Simulation summary

Si diffusing along the (20-21)[1-210] STGB of hcp Ru / GGA-PBEsol (remark: the same calculation in r2SCAN missed its lab check) / energy difference between substitutional Si and the most stable state of Si there: 0.00 eV / substitutional silicon–ruthenium vacancy pair energy relative to the most stable silicon state there: 1.78 eV